Computed values

| crystal | symmetry | method | remark | result |
|---|---|---|---|---|
| Gd1 Ni2 Zn3 | P6/mmm | r²SCAN | the magnetic order is undecided | largest local moment 7.14 Bohr magnetons; magnetic polarization J 0.98 T; absolute spin polarisation at the Fermi level 13 %; magnetic energy difference ΔE = E_other − EFM (lowest-energy other order) 3 meV per magnetic atom |
| Sc3Ru2Zn | P4/mmm | r²SCAN | - | bulk modulus B0 116 GPa |